First-principles data

Calculations on gaseous Co(SiCl3)⁺ (quartet, rearranged, cation of: (trichlorosilyl)cobalt) with B2GP-PLYP-D3(BJ)//ωB97X-D3(BJ) (remark: the doublet is spin-contaminated, so the true gap may differ much; a ground state's spin is unsure) yield an electronic energy of the doublet relative to the quartet of -0.19 eV.

Calculations on gaseous TaMeCl (name: chloro(methyl)tantalum) with r2SCAN-D4//ωB97X-D3(BJ) (remark: the doublet is spin-contaminated, so the true gap may differ much; a ground state's spin is unsure) yield an electronic energy of the doublet relative to the quartet of 0.04 eV.

Calculations on gaseous TiEtCl⁻ (quartet, rearranged, anion of: chloro(ethyl)titanium) with PBE0-D3(BJ)//ωB97X-D3(BJ) (remark: the doublet is spin-contaminated, so the true gap may differ much; a ground state's spin is unsure) yield an electronic energy of the doublet relative to the quartet of 0.15 eV.

Calculations on gaseous RhBr2 (name: rhodium dibromide) with r2SCAN-D4//ωB97X-D3(BJ) (remark: the doublet is spin-contaminated, so the true gap may differ much) yield an electronic energy of the doublet relative to the quartet of 0.26 eV.

Calculations on gaseous ZrCpMe⁻ (quartet, anion of: (cyclopentadienyl)(methyl)zirconium) with B2GP-PLYP-D3(BJ)//ωB97X-D3(BJ) (remark: a ground state's spin is unsure) yield an electronic energy of the doublet relative to the quartet of 0.05 eV.

With B2GP-PLYP-D3(BJ)//ωB97X-D3(BJ), we obtain for gaseous ReOCl⁺ (quartet, cation of: chlorooxorhenium) (remark: the doublet is spin-contaminated, so the true gap may differ much) an electronic energy of the doublet relative to the quartet of 0.27 eV.

With ωB97M-V//ωB97X-D3(BJ), we obtain for gaseous VO(OH)⁻ (quartet, anion of: hydroxooxovanadium) (remark: the doublet is spin-contaminated, so the true gap may differ much) an electronic energy of the doublet relative to the quartet of 0.33 eV.

Calculations on gaseous WCl2Br (name: bromodichlorotungsten) with ωB97M-V//ωB97X-D3(BJ) (remark: the doublet is spin-contaminated, so the true gap may differ much) yield an electronic energy of the doublet relative to the quartet of 0.48 eV.

Calculations on gaseous ReF4 (name: rhenium tetrafluoride) with B2GP-PLYP-D3(BJ)//ωB97X-D3(BJ) (remark: the doublet is spin-contaminated, so the true gap may differ much) yield an electronic energy of the doublet relative to the quartet of 0.32 eV.

With r2SCAN-D4//ωB97X-D3(BJ), we obtain for gaseous WFCl3⁻ (quartet, anion of: trichlorofluorotungsten) (remark: the doublet is spin-contaminated, so the true gap may differ much) an electronic energy of the doublet relative to the quartet of 0.33 eV.

With B2GP-PLYP-D3(BJ)//ωB97X-D3(BJ), we obtain for gaseous Nb(NtBu) (name: (tert-butylimido)niobium) (remark: the doublet is spin-contaminated, so the true gap may differ much) an electronic energy of the doublet relative to the quartet of 0.14 eV.

Calculations on gaseous Nb(OEt)2 (name: diethoxoniobium) with r2SCAN-D4//ωB97X-D3(BJ) (remark: the doublet is spin-contaminated, so the true gap may differ much) yield an electronic energy of the doublet relative to the quartet of 0.43 eV.

Calculations on gaseous Rh(NH2)⁺ (quartet, cation of: amidorhodium) with PBE0-D3(BJ)//ωB97X-D3(BJ) (remark: the doublet is spin-contaminated, so the true gap may differ much) yield an electronic energy of the doublet relative to the quartet of 0.27 eV.

Calculations on gaseous ReMe3⁻ (quartet, anion of: trimethylrhenium) with B2GP-PLYP-D3(BJ)//ωB97X-D3(BJ) yield an electronic energy of the doublet relative to the quartet of 0.22 eV.

Calculations on gaseous ZrCp(NMe2)⁻ (quartet, anion of: (cyclopentadienyl)(dimethylamido)zirconium) with r2SCAN-D4//ωB97X-D3(BJ) (remark: a ground state's spin is unsure) yield an electronic energy of the doublet relative to the quartet of 0.05 eV.

With ωB97M-V//ωB97X-D3(BJ), we obtain for gaseous MoCp2⁺ (quartet, cation of: bis(cyclopentadienyl)molybdenum) (remark: the doublet is spin-contaminated, so the true gap may differ much) an electronic energy of the doublet relative to the quartet of 0.59 eV.